{"compound": "LaSc2SbO6", "space_group": "R32", "method": "DFT-PBEsol", "theoretical direct gap Eg,dir [eV]": 1.069}
{"compound": "lanthanum scandium oxide", "space_group": "P3m1", "method": "rSCAN", "remark": "doubtful: it includes the strain energy of another functional's geometry", "ΔHf [eV per atom]": -3.7}
{"compound": "ZnO", "space_group": "F-43m", "method": "DFT (r2SCAN)", "VRH shear modulus G [GPa]": 40.49, "E_Hill [GPa]": 111.4, "elastic constant C11 [GPa]": 177.0, "elastic constant C12 [GPa]": 135.3, "elastic constant C44 [GPa]": 63.04, "experiment": "ZnO (P63mc): shear modulus 45.6 GPa (ceramic, pore-free); ZnO (hexagonal, P63mc): Young's modulus 122 GPa (293 K, polycrystal average from single-crystal data)"}
{"compound": "HfSnS2Se2", "system": "2D sheet, +0.5% uniaxial strain along a shortest lattice vector", "method": "DFT-PBE", "strain energy [meV per atom]": 0.175, "uniaxial membrane stress (negative in compression) [N/m]": 0.325}